We ran r2SCAN+rVV10 on NaIn(TeO3)2 in Pbca and found that its magnetic moment is 0.00 μB/atom.
When Ba4Co2Sc2O11 in Cm is calculated with r2SCAN+U, the magnetic moment is 0.00 μB/atom.
We ran r2SCAN+rVV10 on Tl2ThCl6 in I4/mmm and found that its magnetic moment is 0.00 μB/atom.
When Ba2CrRuO6 in P-3m1 is calculated with DFT (r2SCAN), the magnetic moment is 0.00 μB/atom.
When AgVOF5 in P4 is calculated with r2SCAN+U+rVV10, the magnetic moment is 0.00 μB/atom.
We ran rev-vdW-DF2 on Lu4O4TeSe in P2/m and found that its magnetic moment is 0.00 μB/atom.
When (C6H2O2Cl2)(Br2) in P-1 is calculated with DFT (r2SCAN), the magnetic moment is 0.00 μB/atom.
When KCd4P3 in Cmcm is calculated with DFT (r2SCAN), the magnetic moment is 0.00 μB/atom.
When cobalt dichloride (CoCl2) in P-3m1 is calculated with r2SCAN+rVV10, the magnetic moment is 0.50 μB/atom.
When TiGeSb in Pnma is calculated with DFT (r2SCAN), the magnetic moment is 0.00 μB/atom.
We ran DFT (r2SCAN) on ScTi4C4N in I4/m and found that its magnetic moment is 0.00 μB/atom.
We ran r2SCAN+U on CsCoF4 in P4/nmm and found that its magnetic moment is 0.00 μB/atom.
We ran DFT (r2SCAN) on Li2Cu2O3 in C2/c and found that its magnetic moment is 0.00 μB/atom.
We ran r2SCAN+rVV10 on InCr2VS6 in R-3 and found that its magnetic moment is 0.80 μB/atom.
We ran DFT (r2SCAN) on BaSiH2 in Pnma and found that its magnetic moment is 0.00 μB/atom.
When AlCl2F in Immm is calculated with r2SCAN+rVV10, the magnetic moment is 0.00 μB/atom.
We ran DFT (r2SCAN) on Na2(N3)I in P2_1/c and found that its magnetic moment is 0.00 μB/atom.
When Tl2Mn3Se4 in C2/m is calculated with DFT (r2SCAN), the magnetic moment is 0.00 μB/atom.
When AlSiTe3 in R-3 is calculated with r2SCAN+rVV10, the magnetic moment is 0.00 μB/atom.
We ran r2SCAN0 on GaTaF6 in Fm-3m and found that its magnetic moment is 0.00 μB/atom.
We ran DFT (r2SCAN) on Os7Ir5 in R-3 and found that its magnetic moment is 0.00 μB/atom.
We ran DFT (PBE) on DyNiGe in Pnma (remark: 4f moments left out) and found that its magnetic moment is 0.00 μB/atom.
When FeCrO3(PO4) in P1 is calculated with r2SCAN+U, the magnetic moment is 0.00 μB/atom.
We ran DFT (r2SCAN) on WC-type zirconium monotelluride and found that its magnetic moment is 0.00 μB/atom.